First-principles data

amorphous InGaZnO4 (cooled at 270 K/ps), O atom (bonded to 1 In, 1 Ga and 1 Zn; to 1 In, 1 Ga and 2 Zn without the defect; 3.45 Å from the defect) at an O vacancy (charge 0; the missing O was bonded to 1 In, 1 Ga and 1 Zn; nearest metals Zn at 1.3 Å, Ga at 2.0 Å, In at 2.4 Å, Ga at 3.2 Å and Ga at 3.5 Å) by LAK on r²SCAN geometries (remark: such values missed their lab check; a learned potential made the glass) → ¹⁷O quadrupolar coupling constant C_Q -3.67 MHz